Calculations on MoOBr3 adsorbed on Mo(321) with rev-vdW-DF2 (remark: some starts fell apart, so it may be short-lived) yield a shortest adsorbate-surface Mo-Mo bond length of 2.60 Å, a shortest interfacial Br–Mo bond, adsorbate Br to surface Mo of 2.65 Å, a shortest interfacial O–Mo bond, adsorbate O to surface Mo of 1.97 Å, a d_max(Mo-Br) within the adsorbate of 2.85 Å and an intra-adsorbate Mo–O bond length of 2.05 Å.